First-principles data

According to RPBE, tetragonal-phase WSi2(110) / TiN(111) (Ti-terminated) coincidence interface containing interstitial O (one solute atom per 0.71 nm², matched at 4:9 surface cells, rotated by 0.2°, TiN strained by 1.2% and 0.4%) (remark: not checked against measurements; an idealized interface, with no sites tried inside the TiN) has a segregation energy from an interstitial site in bulk WSi2 (negative if bound) (most stable site) of -3.67 eV.
At the DD-RSH-CAM level, interstitial P in wurtzite AlN in P63mc (remark: a lower state may be missing; a charge may not be stable; the guest may have taken a host atom's site; this method missed its lab check) shows a transition level above valence band (-1/-3) of 6.37 eV and a transition level below conduction band (-1/-3) of 0.03 eV.
According to HSE06 on r²SCAN geometries, an O atom (bonded to 3 In and 1 Zn at 2.05 to 2.28 Å) in a-InZnO (In:Zn = 5:1) (defect-free, quenched sample 2) (remark: such values missed their lab check; a learned potential made the glass) has a quadrupole coupling C_Q of ¹⁷O of 3.36 MHz.
At the PBE0-D3(BJ) level, the gas-phase reaction Ge(EtCp)2 → Ge(EtCp) + EtCp shows a shortest Ge-C distance to the leaving ligand in the reactant of 2.330 Å, a longest Ge-C distance to the leaving ligand in the reactant of 2.759 Å, a total Wiberg-Mayer bond order to the leaving ligand of 1.05, a Bader charge on the leaving ligand in the reactant of -0.44 e and an electronic dissociation energy to unrelaxed fragments of 309 kJ/mol.
According to HSE, Cr on Ga's site in InGaZnO4 in P2/m (with its cations ordered, in its lowest form at each charge) (remark: the supercell may bias an open shell's anisotropy; not checked against measurements) has a lowest principal value of the elastic dipole (positive if it expands the crystal) (charge +2, Fermi level at the valence band top) of -1.6 eV, a middle principal value of the elastic dipole (positive if it expands the crystal) (charge +2, Fermi level at the valence band top) of 3.3 eV and a highest principal value of the elastic dipole (positive if it expands the crystal) (charge +2, Fermi level at the valence band top) of 9.0 eV.
According to HSE06-D3(BJ)//r²SCAN+rVV10, bis(2,4-dimethylpentadienyl)ruthenium adsorbed on a full inhibitor layer of acetic acid (bound by AcOH + NH2* → C2H3O2* + NH3; 4.3 per nm²), less one molecule per cell, on NH2/NH-terminated amorphous Si3N4 (4.3 NH2/nm², 4.3 NH/nm²) (1.16 nm² cell) (remark: not checked against measurements; one patch of a glass that a learned potential made; the slab has a lower form) has a molecular adsorption energy (negative if bound) of -0.87 eV.
At the transition-state theory on optB88-vdW//r²SCAN+rVV10 (no better than guessing on published processes) level, the initial uptake of HfI4 after the inhibitor pyridine (100 Pa; a layer with a one-molecule gap in each cell wherever it stays) on bare Cu(111) as against amorphous HfO2 with 6.7 × 10¹⁴ OH/cm² (precursor at 10 Pa) (remark: r2SCAN+rVV10 missed its lab check on sticking probabilities; first steps on ideal surfaces, not a film's selectivity; one patch of a glass that a learned potential made; this approach missed its lab check on selectivity; uptake on Cu(111) may be too low; uptake on HfO2 may be too high) shows a log10 of the uptake rate on Cu(111) over that on HfO2 (150 °C) of 0.0, a log10 of the uptake rate on Cu(111) over that on HfO2 (250 °C) of 0.0 and a log10 of the uptake rate on Cu(111) over that on HfO2 (350 °C) of -0.8.
According to a collision-limit estimate on r²SCAN-D4//PBE0-D3(BJ), the gas-phase reaction GaCl2(OSiH3) → GaCl(OSiH3) + Cl (remark: not checked against measurements) has a log10 of an upper bound on the high-pressure rate constant in s⁻¹ (200 °C) of -27.4, a log10 of an upper bound on the high-pressure rate constant in s⁻¹ (300 °C) of -19.7 and a log10 of an upper bound on the high-pressure rate constant in s⁻¹ (400 °C) of -14.3.